Calculated properties

Calculations on YLuAl₂O₆ in P-3m1, no. 164 (+1% uniaxial strain parallel to [1-100]) with PET-MAD-S 1.6 (machine-learned potential) yield a volume of 12 Å3/atom.
With r²SCAN, we obtain for Au4NiCd in P4/mmm a D(E) averaged from about 0.2 eV below to about 0.2 eV above EF of 0.378 states/eV per atom.
Calculations on Ba₂InO₃Br in P4/nmm, no. 129 with optB88-vdW yield an electron band mass of 0.33 mₑ.
With SevenNet-0 (machine-learned potential), we obtain for Sm₂Ir₃PdSi₄ in P-4m2, no. 115 a G_VRH of 28.45 GPa, a modulus of elasticity (Hill average) of 80.55 GPa, an elastic stiffness coefficient c11 of 193.9 GPa, an elastic stiffness coefficient c12 of 130.5 GPa, an elastic stiffness coefficient c13 of 144.1 GPa and an elastic stiffness coefficient c33 of 217.5 GPa.
With TPSS, we obtain for RbBrF in I4/mmm, no. 139 (with the lattice vectors of RbClF) a theoretical Eg^dir of 2.919 eV.
With MACE-MPA-0 (machine-learned potential), we obtain for Y2Ag2HfZrS8 in C2/m (remark: without LO-TO splitting) an ω_max(Γ) of 327 cm^-1.
With r²SCAN, we obtain for NbRh2Al5 in Cm a mass density of 6.012 g/cm3, a ⟨dNN⟩ of 2.548 Å, a cell parameter a of 18.40 Å, a unit cell dimension b of 2.942 Å, a lattice parameter c of 4.430 Å and a conventional unit cell angle β of 93.11 degrees.
Calculations on MnNi₂As in P4/mmm, no. 123 ((001) in-plane biaxial strain of -1.6%) with MS-B86bl yield a magnetic moment per atom of 0.0 μ_B/atom.
Calculations on Ba6MgHg in I4/mmm with vdW-DF-C09 yield an E_form of -0.1 eV atom⁻¹.
With r²SCAN+D3(BJ), we obtain for Cl in Pbca, no. 61 (at a pressure of 8 GPa) a hole eff. mass (directional harmonic avg.) of 1.399 mₑ.
With HSE06, we obtain for CaTiGe₂O₇ in C2, no. 5 a theoretical energy gap of 5.0 eV.
Calculations on TiAu₄ in I4/m, no. 87 (+0.5% uniaxial strain parallel to [100]) with r²SCAN yield a volume of 17 Å3/atom.
With r²SCAN+rVV10, we obtain for ScRhGe in P-62m, no. 189 (+1.6% axial strain along [11-20] at fixed cross-section) a D(E) averaged from about 0.2 eV below to about 0.2 eV above EF of 0.374 states/eV per atom, an energy difference ΔE with respect to the unstrained lattice of 3.378 meV per atom and a uniaxial stress (tension positive) of 4.079 GPa.
Calculations on Al7P2As3Bi2 in R3m (+0.8% biaxial strain in the (0001) plane) with r²SCAN yield an energy difference ΔE with respect to the unstrained lattice of 1.353 meV per atom and a mean in-plane stress σ∥ (positive = tensile) of 1.142 GPa.
With r²SCAN+rVV10, we obtain for MoSeTe in C2/m a theoretical energy gap of 0.0 eV.
With HSE06, we obtain for WO₂ in Pbca, no. 61 a theoretical energy gap of 0.0 eV.
Calculations on Ta2W3Mo2 in R-3m (+2% biaxial strain in the (0001) plane, other dimensions held) with r²SCAN yield a ⟨dNN⟩ of 2.750 Å, a shortest bond length from Ta to its first coordination sphere of 2.748 Å and a longest Ta bond length in the first coordination shell of 3.238 Å.
With r²SCAN, we obtain for ordered In₂.₅Ga₀.₅Te₄ in I-4, no. 82 (-1.5% uniaxial strain parallel to [001]) a ⟨ε⊥⟩ of 0.461 %.
Calculations on HfGeN₂O in I4mm, no. 107 with PBEsol yield a lowest ω_opt(Γ) (< 0 if imaginary) of 144.8 cm^-1.
With PBEsol, we obtain for CaPdCuGa₂ in I-4m2, no. 119 (at a pressure of 2.5 GPa) (remark: doubtful: it relaxed to a cell whose proportions differ from the given one's by over 8%) a D(E) averaged from about 0.2 eV below to about 0.2 eV above EF of 0.507 states/eV per atom.
With PBEsol, we obtain for Mn₆O in P-31m, no. 162 (-1.5% uniaxial strain parallel to [11-20]) a volume of 10 Å3/atom.
Calculations on SiO₂ in P2₁, no. 4 with PBEsol yield a theoretical energy gap of 5.6 eV. As measured, SiO2 (amorphous, fused silica) has a band gap of 9.0 eV (298 K).
Calculations on Hf₅TaSiC₃ in P3m1, no. 156 with PET-OMat-S (machine-learned potential) (remark: without LO-TO splitting) yield an ω_max(Γ) of 603 cm^-1.
With HSE06@PBE, we obtain for CsSe₃Cl in R3m, no. 160 a theoretical energy gap of 2.1 eV.